First-principles data

NbReS2Te2 (space group Imm2), (110) surface, 5.1 Å film by DFT-PBEsol → vacuum work function 4.9 eV